Computed values

1. SiO2 on Si(001), model 3, Si dangling bond (backed by three Si, a centre of the Pb family) near the interface, 0.9 Å into the Si from interface 1, total charge +1, reaction: Si-F → bare Si + F in a nearby bond: HSE06 (remark: one path at one site in one model; not checked against measurements) EFS relative to neutral passivated site + hole at Si VBM 1.57 eV